First-principles data

At the DFT (r2SCAN) level, the CuHgInTe3 (510) surface in C2221, no. 20 shows an E_surf of 0.30 J m-2.